PBEsol on HSE06 geometries run on 4H-silicon carbide, Ti interstitial, 4H polytype, charge +3, spin 1/2, about Cs symmetry, nucleus: C with 4 Si at 1.77 to 1.90 Å, 3.96 Å from the atom with the most spin (remark: a mean over unlike nuclei or directions) finished: isotropic ¹³C hyperfine coupling constant = 6.14 MHz, axial component b of the carbon-13 hyperfine tensor (A∥ = a + 2b) = 0.92 MHz, local spin population from Voronoi analysis = 0.005 electrons